| Formula | Symmetry | System | Method | Result |
|---|---|---|---|---|
| Y3As2P | Immm | - | DFT (PBEsol) | electronic density of states near the Fermi level (within about 0.4 eV) 0.134 states/eV per atom; orientationally averaged unscreened plasma frequency 2.553 eV; ⟨ρλ⟩ (orientational average) 54.17 10⁻¹⁶ Ω m²; ΔE_mix vs. Fm3̄m YAs and Fm3̄m YP 4.311 meV per atom |
| hexagonal MnNiP | No. 189 | - | r2SCAN+rVV10 | electronic density of states near the Fermi level (within about 0.4 eV) 0.564 states/eV per atom; spin polarization near the Fermi level -22.75 %; largest single-site spin moment (m_max) 2.953 μ_B |
| orthorhombic Cu₃SbSe₄ | No. 42 | - | MS2 | electronic density of states near the Fermi level (within about 0.4 eV) 0.313 states/eV per atom |
| trigonal AlAsIn₂Sb₂ | No. 156 | S_Sb center (next to 1 Al and 3 In), 1 out of 8 | vdW-DF2 | electronic density of states near the Fermi level (within about 0.4 eV) 0.136 states/eV per atom |
| tetragonal AgAl₂NiRu | No. 107 | Ir_Ru center, 1 out of 5 | DFT (PBE) | electronic density of states near the Fermi level (within about 0.4 eV) 0.449 states/eV per atom |
| monoclinic CN₂Ta₂W | No. 6 | - | DFT (PBE) | electronic density of states near the Fermi level (within about 0.4 eV) 0.100 states/eV per atom |
| lacunar spinel GaNb₄Se₈ | - | neutral Vac_Nb center, supercell size: 26 atoms | DFT (PBEsol) | electronic density of states near the Fermi level (within about 0.4 eV) 0.517 states/eV per atom |
| RbAgF3 | Pm-3m | - | DFT (PBEsol) | electronic density of states near the Fermi level (within about 0.4 eV) 0.274 states/eV per atom |
| Fe | I4/mmm | Co substituting for Fe, 1 in 32 | DFT (PBE) | electronic density of states near the Fermi level (within about 0.4 eV) 1.284 states/eV per atom; spin polarization near the Fermi level 2.19 %; total magnetization of the cell 1.545 μ_B; largest single-site spin moment (m_max) 1.760 μ_B |
| C49-Si₂Ti | - | Ga_Si center (12-fold site), 25% Ga-doped | DFT (PBEsol) | electronic density of states near the Fermi level (within about 0.4 eV) 0.333 states/eV per atom |
| tetragonal BNi₂ | No. 140 | Ga_B center, 12.5% Ga-doped | r2SCAN meta-GGA | electronic density of states near the Fermi level (within about 0.4 eV) 0.655 states/eV per atom |
| tetragonal BaSc₄Si₃ | No. 123 | Mn_Sc center, 25% Mn-doped | RPBE | electronic density of states near the Fermi level (within about 0.4 eV) 0.752 states/eV per atom; spin polarization near the Fermi level -12.94 %; total magnetization of the cell 3.208 μ_B; largest single-site spin moment (m_max) 3.618 μ_B |